{"compound": "α-quartz silicon dioxide", "system": "silicon–oxygen divacancy (V_Si–V_O), charge +1, spin 1/2, about C1 symmetry, nucleus: O with 2 Si at 1.58 to 1.62 Å, 2.39 Å from the atom with the most spin", "method": "r2SCAN on HSE06 geometries", "remark": "this charge is never the stable one; in a test radical the isotropic part was over 25% off the all-electron value", "isotropic ¹⁷O HFCC [MHz]": -10.1, "b(¹⁷O) in A∥ = a + 2b [MHz]": -9.68}
{"compound": "monoclinic hafnium dioxide", "system": "hydrogen–fluorine defect pair (H_i–F_i), charge -1, spin 1/2, about C1 symmetry, nucleus: O with 4 Hf at 2.14 to 2.27 Å, 2.15 Å from the atom with the most spin", "method": "r2SCAN on HSE06 geometries", "remark": "this charge is never the stable one; in a test radical the isotropic part was over 25% off the all-electron value", "isotropic ¹⁷O HFCC [MHz]": -6.65, "b(¹⁷O) in A∥ = a + 2b [MHz]": -6.33}